Compound  Space group  Theory  Result
RbH$_2$IBr$_2$  Cm, #8  r2SCAN+rVV10  net magnetization 0.00 Bohr magnetons per atom
Nb$_2$NClF$_6$  Pma2, #28  DD-r2SCANH with spin-orbit coupling  calculated energy band gap 3.80 eV